First-principles data

H-covered 3C-SiC(001)-2×1, reaction H* → H(g) (desorption of a radical) at a surface Si atom, 1.52 nm² supercell
functional: r2SCAN+rVV10
length of the Si-H bond before it breaks: 1.49 Å